First-principles data

Q: What does optB88-vdW give for HfV3Si2C6 (space group P3m1)?
A: The E_form is 0.0 eV per atom.

Task: estimate the rVV10 result for TaPt2Se4STe (space group Cm, no. 8).
Answer: E_form -0.4 eV per atom

Task: estimate the SevenNet-0+D3(BJ) (machine-learned potential) result for RbAlSbH (space group P3m1, no. 156).
Answer: E_form -0.4 eV per atom

Task: estimate the DFT (LDA) result for In2ZrF6 (space group P-3m1).
Answer: E_form -3.0 eV per atom

Q: What does SevenNet-l3i5 (machine-learned potential) give for TaMoW3 (space group I4mm, no. 107)?
A: The E_form is -0.1 eV per atom.

Task: estimate the DFT-r2SCAN result for MgScPtCu (space group F-43m, no. 216).
Answer: E_form -0.7 eV per atom

Q: What does DFT-PBEsol give for Hf2ZrTiN4 (space group Pmmm, no. 47)?
A: The E_form is -2.0 eV per atom.

Q: What does BEEF-vdW give for PbCd2ZnSe4 (space group Pm, no. 6)?
A: The E_form is -0.5 eV per atom.

Task: estimate the PET-OMat-S (machine-learned potential) result for Sc4GaN5 (space group C2/m, no. 12).
Answer: E_form -1.6 eV per atom

Task: estimate the OFR2 result for LaRh2Si2N (space group I4/mmm).
Answer: E_form -1.2 eV per atom

Task: estimate the DFT-r2SCAN result for NaLaAuP (space group F-43m, no. 216).
Answer: E_form -0.9 eV per atom

Task: estimate the AM05 result for Ba3Mg2 (space group P-3m1, no. 164).
Answer: E_form 0.1 eV per atom